With PBEsol+DMFT, we obtain for Se-site Sb in 1T-vanadium diselenide (1 in 18) a largest long-lived d-shell local moment in the paramagnetic state of 0.929 Bohr magnetons and a largest instantaneous d-shell moment m_inst of 2.040 Bohr magnetons. Calculations on MoSi2-type Ti2Pd in I4/mmm with PBEsol+DMFT yield a largest long-lived d-shell local moment in the paramagnetic state of 0.109 Bohr magnetons, a largest instantaneous d-shell moment m_inst of 1.665 Bohr magnetons and a quasiparticle mass enhancement of 1.176.